Simulation summary

formula & space group & system & functional & remark & E_vac − E_F [eV] \\
\hline
(11-20)-oriented GaV2C surface & R3m & 8.7 Å thick film & GGA-PBEsol & - & 3.72 \\
(11-20)-oriented GaInSc4N2 surface & P-6m2 & 6.4 Å thick film & r2SCAN+SOC & - & 2.98 \\
Al2Ru3Ti & - & (010)-oriented film, around 13 Å thick, {110} surface in the parent cubic setting, substitutional Ag on the outermost Al sites & HSE06 hybrid DFT & - & 4.59 \\
Au5Ag6Ga & Immm & (001) surface, 11.9 Å film & GGA-PBEsol & - & 4.75 \\
TaLaGe & - & (100)-oriented film, roughly 8 angstroms thick, using the ordered phase's crystallographic axes & HSE06 hybrid DFT & doubtful: this k-mesh is coarse for a metal & 3.34 \\
(001)-oriented RuMgO4 surface & P2_1/c & 10.0 Å thick film & WC & - & 5.53 \\
(110)-oriented In2Y3Sr surface & Pmc2_1 & 9.3 Å thick film & HSE06 hybrid DFT & - & 3.35 \\
(110)-oriented Ag3PdLa4 surface & P4/mmm & 5.3 Å thick film & HSE06 hybrid DFT & - & 2.67 \\
uranium arsenide (UAs) & Pm-3m & (110) facet, 12.2 Å thick film & r2SCAN meta-GGA & - & 3.70 \\
(100)-oriented Pd8Mo surface & I4/mmm & 8.2 Å thick film & r2SCAN meta-GGA & - & 4.86 \\
(100)-oriented Ag3MnSe4 surface & I-42m & 11.7 Å thick film & r2SCAN meta-GGA & - & 5.77 \\
(100)-oriented GaAgSc surface & Immm & 4.5 Å thick film & HSE06 hybrid DFT & - & 4.08 \\
(001)-oriented Pd4As surface & P-42_1c & 5.7 Å thick film & HSE06 hybrid DFT & - & 4.70 \\
(100)-oriented In3Pt2Y2 surface & C2/m & 9.5 Å thick film & HISS+SOC & - & 3.82 \\
Rh2CoTe4 & - & (001)-oriented film, thickness t ≈ 12 Å (ordered-cell indices), Se substitution at the outermost Te sites & r2SCAN meta-GGA & - & 5.01 \\
(10-10)-oriented Ga2ZnY3 surface & P-3m1 & 12.9 Å thick film & DFT-LDA & - & 3.51 \\
ZrTiSe2Te2 & - & neutral Se vacancy in a sheet, 36-atom cell & GGA-PBEsol & - & 4.91 \\
(10-10)-oriented Ni3Ti3GeSi2 surface & P-62m & 21.0 Å thick film & GGA-PBEsol & - & 3.68 \\
(010)-oriented Sn3ScMg2 surface & Cmmm & 7.1 Å thick film & GGA-PBEsol & doubtful & 3.98 \\
NiAu & - & (001) film, about 14 Å thick & MS0 & doubtful & 4.99 \\
TaWMo2 & P4/mmm & (110) surface, 4.5 Å film & HSE06 hybrid DFT & - & 4.54 \\
(10-10)-oriented Au6PdBa2Si surface & R-3m & 7.6 Å thick film & HSE06 hybrid DFT & - & 4.05 \\
(001)-oriented Pt4Fe3Ti2 surface & C2/m & 15.3 Å thick film & GGA-PBEsol & - & 4.41 \\
AuGeTe4 & - & (100)-oriented film, roughly 10 angstroms thick, using the ordered phase's crystallographic axes & optB88-vdW & - & 4.91 \\
(001)-oriented Ni2Ir5Fe2 surface & C2/m & 11.1 Å thick film & GGA-PBEsol & not the ground state & 5.17 \\
HfPd2In & - & (110) film, about 10 Å thick & GGA-PBEsol & - & 4.27 \\
(11-20)-oriented PdMg3 surface & P6_3/mmc & 4.6 Å thick film & r2SCAN meta-GGA & doubtful & 3.41 \\
Mn4CuAl5 & P4/mmm & (110) surface, 7.8 Å film & GGA-PBEsol & - & 4.62 \\
(001)-oriented VTi2Si6 surface & C222 & 19.4 Å thick film & r2SCAN meta-GGA & - & 3.65 \\
(100)-oriented Ga2Co2Y surface & P4/nmm & 8.1 Å thick film & GGA-PBEsol & - & 4.05 \\
Mg2Rh2Al & P4/mbm & (100) surface, 12.6 Å film & rMS-RPBEl & - & 3.48 \\
Ti4IrCu & - & (110) film, about 8 Å thick, with Li for the outermost Cu & HSE06 hybrid DFT & doubtful & 3.72 \\